compound & symmetry & theory & Young's modulus E from the HSE06 hybrid functional [GPa] & shear modulus (HSE06) [GPa] & HSE06 bulk modulus [GPa] & Zac [MRayl] \\
\hline
K2Ti4O9 (potassium tetratitanate) & No. 12 & HSE06 & 88 & 34 & 74 & 20.22 \\